HSE06 predicts that a (11-20)-oriented surface of Al1 C2 Mn4 Sn1 (P-6m2) (5.9 Å thick) (remark: not the ground state) has an average DOS within approximately ±0.2 eV of the Fermi level of 0.293 states/eV per atom, a spin polarization around the Fermi energy of -10.49 % and a maximum atom-resolved spin moment of 3.269 Bohr magnetons.
LDA+U gives a (001)-oriented surface of Co4 In1 O8 (F-43m) (12.2 Å thick) an average DOS within approximately ±0.2 eV of the Fermi level of 0.312 states/eV per atom, a spin polarization around the Fermi energy of 70.76 % and a maximum atom-resolved spin moment of 1.442 Bohr magnetons.
PBEsol gives a (101)-oriented surface of Cr5 Rh1 (P4/mmm) (10.8 Å thick) (remark: doubtful) an average DOS within approximately ±0.2 eV of the Fermi level of 1.036 states/eV per atom, a spin polarization around the Fermi energy of 19.96 % and a maximum atom-resolved spin moment of 2.615 Bohr magnetons.
optPBE-vdW gives the (010) surface of VPd6Cu5 (Cmmm) (11.7 Å film) an average DOS within approximately ±0.2 eV of the Fermi level of 0.597 states/eV per atom.
r²SCAN gives the (110) surface of Ag3Cu (P4/mmm) (4.0 Å film) (remark: doubtful) an average DOS within approximately ±0.2 eV of the Fermi level of 0.268 states/eV per atom.
HSEsol predicts that a (100) film of BaPt2Zn4 (about 8 Å thick (on the ordered crystal's own axes)) has an average DOS within approximately ±0.2 eV of the Fermi level of 0.318 states/eV per atom.
rev-vdW-DF2 predicts that a slab cut parallel to the (110) plane of Ag1 Au1 Mg2 (roughly 9 Å in thickness, outermost Ag sites occupied by Cu) (remark: doubtful) has an average DOS within approximately ±0.2 eV of the Fermi level of 0.346 states/eV per atom.
r2SCAN+D3(BJ) gives a sheet of TaMo4S10 (Cm) (1 layer) an average DOS within approximately ±0.2 eV of the Fermi level of 0.217 states/eV per atom.